Calculated properties

r2SCAN predicts that MgRh3Al2 (P-3m1) has an ε″ (interband, 3 eV) of 11 and an ε″ (interband, 5 eV) of 4.4.
r2SCAN gives hexagonal GaPdY (P-6m2, no. 187) an ε″ (interband, 0.5 eV) of 55, an ε″ (interband, 0.75 eV) of 42, an ε″ (interband, 1 eV) of 34, an ε″ (interband, 1.25 eV) of 26, an ε″ (interband, 1.5 eV) of 18 and an ε″ (interband, 2 eV) of 13.